First-principles data

Compound; Symmetry; System; Theory; Remark; Result
Li3PS3; R3m; -; SevenNet-l3i5 (machine-learned potential); -; "elastic constant C44 5.48 GPa; Poisson's ratio (Hill average) 0.367; longitudinal speed of sound in a polycrystal 4.161 km/s; transverse speed of sound in a polycrystal 1.910 km/s; elastic Debye temperature 243.2 K"
monoclinic ordered Mg₀.₅Zn₀.₅S₀.₂₅Te₀.₅Se₀.₂₅; Pm, monoclinic; -; PBEsol; -; bulk modulus 49 GPa
cubic FrCsPb₂F₆; Fm-3m, cubic; (111) in-plane biaxial strain of -2.4%, no out-of-plane cell relaxation; r2SCAN; -; lowest optical phonon at the zone centre (negative if imaginary) -89.78 cm⁻¹
trigonal InSnTe₃; P-31m, trigonal; -; optB88-vdW; -; calculated band gap 0.00 eV
tetragonal NiAgIn₄; P4/mmm, tetragonal; -; BLYP; without LO-TO splitting; top optical phonon 146 cm-1
cubic Nd₃SiN; Pm-3m, cubic; -; PBEsol; -; volume 21.6 Å³/atom
orthorhombic Ag₃Sb; Pmmn, orthorhombic; +1.5% isotropic strain within the (010) plane; r2SCAN; -; "density of states within about 0.2 eV of the Fermi level 0.189 states/eV per atom; energy relative to the unstrained cell 2.729 meV/atom; mean in-plane stress, positive in tension 1.541 GPa"
orthorhombic Al₄NP₃; Amm2, orthorhombic; -; PET-OMat-S+D3(BJ) (machine-learned potential); without LO-TO splitting; top optical phonon 556 cm-1
tetragonal ordered AlAs₀.₂₅Sb₀.₇₅; I-42m, tetragonal; -; PBEsol; -; mean electron mass 0.18 m_e
hexagonal VCrIr₃Fe₃; P-6m2, hexagonal; -; PBEsol; doubtful: two programs disagree under PBEsol; "spin polarisation near the Fermi level -28.38 %; largest spin moment on one atom 1.019 μB"
orthorhombic CsAlSeS; Ama2, orthorhombic; uniaxial strain ε = +0.5% along [001]; MS2; -; volume 36.5 Å³/atom
rhombohedral SnB₂TiS₆; R-3, rhombohedral; +1% isotropic strain within the (0001) plane; PBEsol; without LO-TO splitting; top optical phonon 805 cm-1
orthorhombic AgTlTe; Cmcm, orthorhombic; -; PBEsol; doubtful: the gap is so narrow that the bands may be inverted; hole mass (harmonic mean over directions) 0.352 m_e
Ti2SSe3; P-1; -; r²SCAN+rVV10; -; volume 22.1 Å³/atom
tetragonal Mg₂ZnO₃; I4/mmm, tetragonal; uniaxial strain ε = +0.8% along [001]; AM05; -; volume 9.6 Å³/atom
cubic Zr₆AuSn; Pm-3, cubic; -; LDA; -; volume 20.3 Å³/atom